Calculated properties

Compound  Symmetry  System  Method  Remark  Result
La2Ni2GeSi  P4mm  In substituting for Si, 1 in 4  r²SCAN+rVV10  -  substitution energy 0.84 eV
triclinic VNCl4  No. 2  -  PBEsol+DMFT  -  largest lasting magnetic moment of any d shell in the paramagnetic regime 0.018 μ_B; largest instantaneous d-shell moment m_inst 1.609 μ_B
trigonal Nb2W3Si3C8  No. 156  In dopant on a Nb site (site 1 of 2), 12.5% In doping  HSE  -  near-Fermi-level density of states (DOS, window half-width ≈ 0.4 eV) 0.328 states/eV per atom
(101)-oriented tetragonal Nb-W-Al compound Nb5W4Al surface  No. 123  6.4 Å thick  r²SCAN  -  average nearest-neighbour interatomic distance 2.640 Å; slab thickness between the outermost nuclei 5.563 Å; shortest interatomic distance 2.562 Å
orthorhombic Ti-Mo-Pt-Al compound TiMoPt2Al4  No. 25  -  HSE  -  calculated VBM–CBM gap 0.00 eV
(010)-oriented monoclinic CaBiO2Cl surface  No. 11  8.2 Å thick  PBEsol+D3(BJ)  doubtful: it includes the strain energy of another functional's geometry  E_surf 0.78 J/m²
(0001)-oriented hexagonal Pt-Cu compound Pt2Cu surface  No. 194  6.6 Å thick  MEAM (force field)  -  E_surf 1.28 J/m²
(110)-oriented tetragonal Ti-Cr-Pd compound Ti4CrPd3 surface  No. 123  4.1 Å thick  GGA-PBEsol  -  average nearest-neighbour interatomic distance 2.505 Å; slab thickness between the outermost nuclei 2.317 Å; shortest interatomic distance 2.352 Å